At the r²SCAN level, CCuN₂ in Cmcm, no. 63 (remark: doubtful) shows an average DOS within approximately ±0.4 eV of the Fermi level of 0.307 states/eV per atom.
At the PBEsol level, Au₂Cu₃Pt₂ in P-1, no. 2 shows an average DOS within approximately ±0.4 eV of the Fermi level of 0.445 states/eV per atom.
According to HSE06, the (100) surface of TaNbNi in Fddd (5.0 Å film) (remark: doubtful: it includes the strain energy of another functional's geometry) has a surface formation energy of 2.58 J m-2.
At the PBEsol level, a (1 1 0)-oriented surface of ordered Pt₂Ge₀.₂Si₀.₈ in C2/m, no. 12 (10.7 Å slab) shows an average DOS within approximately ±0.2 eV of the Fermi level of 0.413 states/eV per atom.